According to r²SCAN, GeSb₂Se₂Te₂ (Imm2, orthorhombic) has a volume of 30.3 Å³ per atom.